Computed values

compound	space group	functional	average volume per atom [Å3/atom]
CoPtPd6Si8	Pm	GGA-PBEsol	14.2